Calculated properties

Compound	Symmetry	Method	Result	expt.
rhombohedral B2 S6 Sn1 Ti1	R3̄	HSE	density ρ 3.120 g/cc; mean nearest-neighbor separation 1.982 Å; lattice parameter along the a axis 5.980 Å; c-axis length 19.62 Å; mean distance between the S site and its first-shell neighbors 1.812 Å	-
tetragonal Cd1 Fe2 P1 Si1	I4mm	r²SCAN	density ρ 6.947 g/cc; mean nearest-neighbor separation 2.359 Å; lattice parameter along the a axis 3.882 Å; c-axis length 8.982 Å; ⟨d⟩ from the Cd site to its 22 NNs 3.172 Å	-
rhombohedral Ga3 O7 P1	R3m	r²SCAN	density ρ 4.812 g/cc; mean nearest-neighbor separation 1.712 Å; lattice parameter along the a axis 7.903 Å; c-axis length 6.739 Å; average nearest-neighbor distance around Ga (CN = 5) 1.932 Å	density = 4.843 g/cm³ (trigonal, calculated from X-ray cell), a = 7.885, c = 6.727 Å (trigonal)
tetragonal Ca2 O5 Sc2	P4/mmm	r²SCAN	density ρ 3.416 g/cc; mean nearest-neighbor separation 2.146 Å; lattice parameter along the a axis 4.002 Å; c-axis length 7.588 Å; mean distance between the Ca site and its first-shell neighbors 2.784 Å	-
monoclinic F1 Li1 O3 Te1	C2/m	r²SCAN+D3(BJ)	density ρ 3.961 g/cc; mean nearest-neighbor separation 1.826 Å; lattice parameter along the a axis 9.668 Å; b-axis length 7.821 Å; lattice angle β of the conventional cell 91.79 deg; average nearest-neighbor distance around Te (CN = 4) 1.817 Å	-
monoclinic Hf1 P2 Si1	Pm	GGA-PBEsol	density ρ 6.929 g/cc; mean nearest-neighbor separation 2.355 Å; lattice parameter along the a axis 3.620 Å; b-axis length 3.605 Å; c-axis length 5.251 Å; lattice angle β of the conventional cell 110.1 deg	-
tetragonal Cd1 Hg2 Te4 Zn1	I4̄	r²SCAN	density ρ 6.744 g/cc; mean nearest-neighbor separation 2.726 Å; lattice parameter along the a axis 6.449 Å; c-axis length 12.90 Å; ⟨d⟩ from the Hg site to its 4 NNs 2.846 Å	-
Zn4TeSe3	P-43m	r²SCAN	density ρ 5.382 g/cc; mean nearest-neighbor separation 2.489 Å; lattice parameter along the a axis 5.781 Å; average nearest-neighbor distance around Te (CN = 4) 2.592 Å; average nearest-neighbor distance around Se (CN = 4) 2.475 Å	-
trigonal F6 Li1 Na1 Zr1	P312	r²SCAN	density ρ 3.284 g/cc; mean nearest-neighbor separation 2.052 Å; lattice parameter along the a axis 5.293 Å; c-axis length 4.901 Å; ⟨d⟩ from the Na site to its 6 NNs 2.326 Å	-
tetragonal P2 Sc1 Ta1	P4/mmm	r²SCAN	density ρ 7.047 g/cc; mean nearest-neighbor separation 2.556 Å; lattice parameter along the a axis 3.643 Å; c-axis length 5.111 Å; ⟨d⟩ from the Ta site to its 6 NNs 2.569 Å	-
hexagonal Al2 Sc1	P6/mmm	GGA-PBEsol	density ρ 3.048 g/cc; mean nearest-neighbor separation 2.714 Å; lattice parameter along the a axis 4.443 Å; c-axis length 3.152 Å; ⟨d⟩ from the Al site to its 3 NNs 2.565 Å	Al2 Sc1 (Fd-3m): density = 3.017 g/cm³ (X-ray density)
tetragonal Au1 Ba2 Sb1	P4/mmm	r²SCAN	density ρ 6.960 g/cc; mean nearest-neighbor separation 3.583 Å; lattice parameter along the a axis 5.801 Å; c-axis length 4.206 Å; minimum nearest-neighbour distance for Au 3.583 Å	-